Computed values

compound & case & theory & remark & result \\
\hline
cobalt (0001) substrate carrying an adsorbed layer of atomic fluorine & 0.85 nm² cell & rev-vdW-DF2 & - & work function at an adsorbate density of 9.4 nm⁻² 6.51 eV; Bader net charge per adsorbed species (mean) at 9.4/nm² -0.65 e; work function at an adsorbate density of 11.8 nm⁻² 6.91 eV; Bader net charge per adsorbed species (mean) at 11.8/nm² -0.63 e; work function at an adsorbate density of 14.1 nm⁻² 7.17 eV; Bader net charge per adsorbed species (mean) at 14.1/nm² -0.61 e \\
hydroxylated α-Al2O3(0001) (15.3 bridging OH/nm²) & F atom (bonded to Ge; accepting an H bond from O; one of 4 alike) of intact adsorbed GeF4, coverage 0.73 per nm² & r2SCAN on r2SCAN+rVV10 geometries & - & Bader charge on F in the ground state -0.71 e; atoms-in-molecules (AIM) charge on F with the core vacancy present and its charge counted 0.03 e; Bader electrons gained by the adsorbate upon core-hole creation (overestimates the charge transfer) 0.16; peak-to-peak variation of the initial-state fluorine 1s shift among like atoms 0.26 eV \\
thermal ALD of Mo3Si on Si-terminated Mo3Si(110) using MoF6 and then Si2H6 & doses: 10 Pa for 2 s then 100 Pa for 10 s, with 5 s purges & a mean-field microkinetic model on optB88-vdW//rev-vdW-DF2 (worse than guessing on published processes) & this model missed its lab check; some by-products' volatility is assumed; saturation is unsure, as dense layers rebuild the surface; self-limited growth, off the film's composition; the amount may depend on the film's assumed reach & net areal density of Mo atoms added per cycle at 200 °C 13 atoms/nm²; net areal density of Si atoms added per cycle at 200 °C 26 atoms/nm²; net areal density of Mo atoms added per cycle at 300 °C 15 atoms/nm²; net areal density of Si atoms added per cycle at 300 °C 30 atoms/nm²; net areal density of Mo atoms added per cycle at 400 °C 17 atoms/nm²; net areal density of Si atoms added per cycle at 400 °C 34 atoms/nm² \\
baddeleyite-type HfO2 & Co-for-Hf substitution, net spin 4 μB at charge -1 and 3 μB at charge -2 & HSE06 & - & generalised configuration coordinate offset ΔQ between the -1 and -2 charge states 1.90 amu^½ Å; max. atomic displacement, -1/-2 0.14 Å \\
Si adatom on RuSi(210) (CsCl prototype, Si-terminated) & ideal cut, lowest-energy termination & r2SCAN + transition-state theory with r2SCAN vibrations & this method missed its lab check on pure metals' adatoms; this ideal face wouldn't be stable in equilibrium & log₁₀(D∥ / cm² s⁻¹) of the defect at 300 °C, parallel to [001] -8.5 \\
α-GaN & N vacancy complexed with an As-for-N substitution, in the lowest form on its migration path & HSE06 & a rival form or path lies close; not checked against measurements & relaxation volume in charge state +1 with the Fermi level at the valence band maximum 16.1 Å^3; relaxation volume ΔV_rel of the +1 charge state, Fermi energy at the conduction band edge 22.2 Å^3 \\
MFM capacitor at 0 V (ferroelectric: Pca21 Hf0.5Zr0.5O2 (111), both electrodes: Rh (111)) & 6 cation planes thick, ordered alloy, fcc Rh strained to fit the film, abrupt single-domain model, polarization counted from cubic fluorite, polarized from bottom to top, with one O vacancy just under cation plane 2 from the bottom (by its place in the cubic fluorite), on a site that is fourfold in the bulk, one per 45 Å², neutral cell & LDA on r2SCAN+rVV10 geometries & not checked against measurements; the defect is spread over several sites & E_f(vacancy) (vs. O2 at 0 K, uncorrected) 4.84 eV \\
6-cation-layer rutile (P42/mnm) SnO2(101) slab in vacuum & at -2% biaxial strain, bare & r2SCAN+rVV10 & not checked against measurements; the k-mesh can miss a band edge & electron affinity E_vac − EC (bulk EC, avg. of both faces) 5.90 eV \\
amorphous Si3N4 surface with 4.3 NH2 nm⁻² and 4.3 NH nm⁻² & (1,3-cyclohexadiene)(p-cymene)ruthenium adsorbed on a full inhibitor layer of acetylacetone (enol) (bound by Hacac + NH2* → C5H7O2* + NH3; 3.4 per nm²), 1.16 nm² cell & transition-state theory on rev-vdW-DF2//r2SCAN+rVV10 & not checked against measurements; one patch of a glass that a learned potential made; the slab has a lower form; with estimated vibrations & Arrhenius Ea for molecular desorption at 250 °C 0.65 eV; log10 of the first-order rate constant for molecular desorption in s⁻¹ at 150 °C 11.2; log10 of the first-order rate constant for molecular desorption in s⁻¹ at 250 °C 12.7 \\
Al-for-N substitution in a monoclinic ZrO2(010) stack with TiN(001) electrodes on both sides and 5.5 extra O per nm² & 2.0 Å from the electrode's outer plane at interface 1, at a site bonded to 5 Ti, 9.2×10¹³ per cm² & r²SCAN & one site in one model; the defect moves or rebonds away from this site; includes another atom's leaving its site & shortest bond length of the Al atom, to O 1.82 Å; Bader charge of the Al atom 2.59 e \\
CH2C(O)CH2O(ads) → CH2C(O)CHO(ads) + H(ads) on the Cu(111) surface & - & harmonic transition-state theory on optB88-vdW//rev-vdW-DF2 & the same calculation in rev-vdW-DF2 missed its lab check on barriers & decadic logarithm of the forward rate coefficient in s⁻¹ at 200 °C 3.6; decadic logarithm of the forward rate coefficient in s⁻¹ at 300 °C 5.3; decadic logarithm of the forward rate coefficient in s⁻¹ at 400 °C 6.5; log10 of the reverse reaction rate per site in s⁻¹ at unit coverages and 300 °C 6.7 \\
amorphous indium gallium zinc oxide with an atomic ratio of In:Ga:Zn = 2:1:3 & O atom (bonded to 3 In and 1 Zn at 2.01 to 2.23 Å), defect-free, quenched sample 1 & LAK on r2SCAN geometries & such values missed their lab check; a learned potential made the glass & ¹⁷O QCC (C_Q) -0.95 MHz \\